crystal & space group & case & theory & remark & segregation energy at the site closest to the fault plane (negative = bound) [eV] & segregation energy at the lowest-energy site near the fault (negative = bound) [eV] \\
\hline
RuAl & Pm-3m & Cr on Ru's site at the top of the slip by [001] on (110) & RPBE on r2SCAN geometries & not checked against measurements; the straight path's top, though a path that relaxes sideways is lower & -0.076 & -0.053 \\